{"compound": "GeSiCSn", "space_group": "P3m1", "method": "LDA", "remark": "doubtful: it includes the strain energy of another functional's geometry", "enthalpy of formation [eV/atom]": 0.42}
{"compound": "SnS2", "space_group": "Fd-3m", "method": "LAK", "remark": "doubtful: it includes the strain energy of another functional's geometry", "enthalpy of formation [eV/atom]": -0.51, "measured": "SnS2 (P-3m1): formation enthalpy = -153.6 kJ/mol, or -0.5307 eV/atom (298 K)"}
{"compound": "ordered Hf0.25Ti0.75NCl", "space_group": "Cmm2", "system": "sheet, 1-layer", "method": "PET-OMAD-S+D3(BJ) (machine-learned potential)", "enthalpy of formation [eV/atom]": -1.71}
{"compound": "ordered AlP0.5As0.5", "space_group": "Pm", "method": "PBEsol", "enthalpy of formation [eV/atom]": -0.50}
{"compound": "RbCsSe", "space_group": "P4/nmm", "method": "PBEsol", "enthalpy of formation [eV/atom]": -1.07}
{"compound": "ordered Hf0.75Ti0.25O2", "space_group": "I-42m", "method": "PBE", "enthalpy of formation [eV/atom]": -3.40}
{"compound": "PtHfSe3Te", "space_group": "Pm", "system": "sheet, 1-layer", "method": "PET-MAD-S 1.6 (machine-learned potential)", "remark": "doubtful: it includes the strain energy of another functional's geometry", "enthalpy of formation [eV/atom]": -0.82}
{"compound": "Nb5Se2S2", "space_group": "C2/m", "method": "PBEsol", "enthalpy of formation [eV/atom]": -0.91}
{"compound": "MoW2Si6", "space_group": "C222", "method": "PBE", "remark": "doubtful: it includes the strain energy of another functional's geometry", "enthalpy of formation [eV/atom]": -0.33}
{"compound": "rock-salt PbSe", "space_group": "Fm-3m", "method": "SCAN", "remark": "doubtful: it includes the strain energy of another functional's geometry", "enthalpy of formation [eV/atom]": -0.60, "measured": "formation enthalpy = -24.6 kcal/mol (clausthalite)"}
{"compound": "Sc2YN3", "space_group": "I4/mmm", "method": "RPBE", "remark": "doubtful: it includes the strain energy of another functional's geometry", "enthalpy of formation [eV/atom]": -1.83}
{"compound": "InAlO3", "space_group": "C2/m", "method": "PBEsol", "enthalpy of formation [eV/atom]": -2.36}